Computed values

Q: What does r2SCAN+rVV10 give for 4H-SiC(0001), with one H on each top Si atom, after adsorbing 12.2 H per nm² (0.98 nm² cell) (remark: a rebuilt layer, which a real surface needn't reach; on the hexagonally stacked one of this polytype's two terraces; this method missed its lab check on level shifts)?
A: The valence-band maximum (VBM) of the upper half-slab on the absolute vacuum scale is -5.90 eV and the LUMO energy of the top half of the slab with respect to the vacuum level is -2.81 eV.